Calculated properties

r2SCAN meta-GGA run on non-crystalline InGaZnO4 formed by cooling at 3 kelvin per picosecond, 12 non-hydroxyl O atoms (those within 4 Å of the defect) at interstitial H (charge +1; as a hydroxyl; nearest metals Ga at 2.4 Å, In at 2.6 Å, Zn at 2.7 Å, Zn at 2.7 Å and Ga at 2.9 Å) (remark: not checked against measurements; a learned potential made the glass; without the cell's charged background, about 0.2 eV higher per unit of positive charge) finished: average O 1s XPS binding-energy shift (initial-state approximation, referenced to the same atoms without the defect) = -0.07 eV
r2SCAN meta-GGA run on amorphous In-Zn oxide (In:Zn = 1:1), 11 non-hydroxyl O atoms (those within 4 Å of the defect) at interstitial H (charge +1; as a hydroxyl; nearest metals In at 2.6 Å, In at 2.6 Å, In at 2.7 Å, In at 2.8 Å and In at 2.8 Å) (remark: not checked against measurements; a learned potential made the glass; includes a lasting rearrangement of the glass; without the cell's charged background, about 0.2 eV higher per unit of positive charge) finished: average O 1s XPS binding-energy shift (initial-state approximation, referenced to the same atoms without the defect) = -0.03 eV